DFT results

1. underdense amorphous InGaZnO4 of density 4.75 g/cm³, O atom (bonded to 1 In and 3 Zn; 2.96 Å from the defect) at interstitial H (charge -1; as a hydroxyl; nearest metals Zn at 2.4 Å, In at 2.5 Å, Zn at 2.5 Å, Zn at 2.9 Å and Ga at 3.1 Å): LAK on r²SCAN geometries (remark: such values missed their lab check; a learned potential made the glass; metals trap two of the electrons, and in HSE06 such forms are almost never as stable as charge +1) C_Q (e²qQ/h) of ¹⁷O -1.41 MHz
2. AlNi3 (Pm-3m), Cl_{i} defect, ground-state configuration, Cl adjacent to 6 Ni: DFT (r2SCAN) (remark: run without spin, though r2SCAN would give the crystal moments) smallest ħω of the three localized Cl modes in a rigid host lattice 42 meV, ħω_2 of Cl in the frozen host (ω_1 ≤ ω_2 ≤ ω_3) 54 meV, highest of the three localised-mode energies of chlorine (frozen host) 54 meV
3. amorphous SiO2 after drying, with 1.4 free OH/nm² and exposed, strained Si centers, O atom (in C6H15O3Si; bonded to C and Si; accepting an H bond from O) of reacted Si(OEt)4 (split into C6H15O3Si (on O) and C2H5O (on Si)), θ = 0.69 nm⁻²: HSE06 ΔSCF on r²SCAN+rVV10 geometries (remark: its lab check passed, but had no case like this; one small patch, and a learned potential made the glass; the surface is metastable, as it has a lower form; other products may be lower) O 1s XPS binding energy referred to the vacuum level of the surface before adsorption and calibrated to a single measured peak 538.15 eV, ΔBE(O 1s) vs. the substrate peak -0.01 eV
4. amorphous In-Ga oxide (In:Ga = 3:1), In atom (neighbours O at 2.08, 2.13, 2.18, 2.28, 2.29 and 2.30 Å; nearest metal In at 3.26 Å; 4.43 Å from the defect) at an O vacancy (charge +1; the missing O was bonded to 2 In and 2 Ga; nearest metals Ga at 1.8 Å, Ga at 2.2 Å, In at 2.5 Å, In at 2.6 Å and In at 3.6 Å): DFT (r2SCAN) (remark: not checked against measurements; a learned potential made the glass; it may ionize in a larger cell; this method's Ga and In couplings were 30 to 70% too small in two measured radicals; the isotropic part lacks core polarization; this form is never the stable one in HSE06) isotropic hyperfine parameter a for In-115 98.0 MHz, principal hyperfine parameter A_ii of ¹¹⁵In (smallest in magnitude) 96.0 MHz, intermediate-magnitude principal value of the ¹¹⁵In hyperfine tensor 96.0 MHz, ¹¹⁵In A-tensor principal value (largest by absolute value) 101 MHz
5. dissociation of an isolated WOCl4 molecule into WOCl3 and Cl⁻ upon capture of a free electron: PBE0-D3(BJ)//ωB97X-D3(BJ) (remark: not checked against measurements) thermodynamic threshold (T = 0 K) -0.58 eV
6. initially pristine wurtzite-phase ZnO (10-10) after 1 O → 2 Cl exchange at 4.5 O per nm², reaction O(surface) + 2 HCl(g) → 2 Cl(surface) + H2O(g), 1.34 nm² supercell: RPBE//r²SCAN+rVV10 (remark: not checked against measurements; a rebuilt layer, which a real surface needn't reach) mean ΔE_rxn from zero up to this coverage -1.75 eV, avg. reaction energy, initial coverage 3.0 nm⁻², final coverage as stated -1.37 eV
7. molybdenite (MoS2) (P63/mmc), P_{S} defect: DD-RSH-CAM (remark: this method missed its lab check) highest stable charge q 0.00 e, minimum stable charge state -1 e
8. Si3H8 adsorbed on Si-terminated TaSi2(10-12) precovered with 9.2 Cl per nm², supercell area of 1.53 nm²: RPBE//rev-vdW-DF2 (remark: the same calculation in rev-vdW-DF2 missed its lab check on clean surfaces; the surface itself rearranges; it may split as it lands; may include a further rebuilding of the surface; the layer is metastable) adsorption energy (negative values indicate binding) 0.25 eV
9. the gas-phase reaction TaEtF4 → TaHF4 + C2H4: ωB97M-V//PBE0-D3(BJ) in PySCF (remark: not checked against measurements) ΔH_298K for the reaction 140.3 kJ mol⁻¹
10. Ru + La system (two neutral atoms in free space), lowest state identified, atoms colliding head-on, vs. initial relative kinetic energy: scalar-relativistic CCSD(T) (remark: not checked against measurements; less sure, as one determinant describes the pair poorly) distance of closest approach at 1 eV 1.697 Å, distance of closest approach at 3 eV 1.658 Å
11. ZrSi2(111) slab (Cmcm), outer planes as cut: Zr/Si/Si2/Si at depths of 0.0/0.1/0.9/1.7 Å, axes: 3.7 × 14.8 × 3.7 Å: optB88-vdW//rev-vdW-DF2 (remark: not checked against measurements) γ_surf 1.74 J m⁻²
12. wurtzite GaN, Y_{Ga} defect, neutral charge state: hybrid DFT (HSE06) (remark: from a small supercell, whose images affect the defect strongly) Y–N interatomic distance (3 closest N neighbours) 2.16 Å, Y–N bond-stretching stiffness for each of the 3 N atoms closest to Y 11.5 eV/Å², d(Y–N) for the 4th nearest N atom 2.19 Å, bond-stretching force constant k between Y and its 4th closest N atom 9.6 eV/Å²